Fe2 O7 V2 (Fdd2, no. 43) / r2SCAN+U / ferromagnetic stabilization energy relative to the lowest competing magnetic order -2 meV per magnetic atom
CrNiSi (Pnma), double counting: fixed, bands: pbesol, kelvin: 600 / PBEsol+DMFT at 600 K with a fixed double counting, paramagnetic / energy gap from paramagnetic DMFT 0.0 eV / largest long-lived local moment of the paramagnet along a single axis from dynamical mean-field theory 2.73 μ_B / maximum DMFT instantaneous local moment √⟨m_z²⟩ 3.20 μ_B
Cl1 K23 O36 Zr12 (P1, no. 1) / HSE / calculated band-gap energy 4.11 eV
As2 Ba1 Ca1 Pt1 (P21, no. 4) / r²SCAN / calculated band-gap energy 0.72 eV
P2 Ru2 Se1 (P21, no. 4) / r2SCAN+rVV10 (remark: the magnetic order is undecided) / net magnetization 0.00 μB/atom
Bi2ZrO5 (P42) / r2SCAN+rVV10 / ρ 8.08 g/cm3 / energy relative to competing phases 35 meV per atom / atomisation energy per atom 5.40 eV atom⁻¹
IrV2O5 (Pm) / r2SCAN+U / formation energy from the elements -1.97 eV atom⁻¹
Al1 Ni1 O6 Ta1 (P6322, no. 182) / r2SCAN+U / net magnetization 0.00 μB/atom